Computed values

Q: What does r²SCAN+rVV10 give for RbMn2TaS4 [Cm]?
A: The average volume per atom is 28.4 A^3/atom.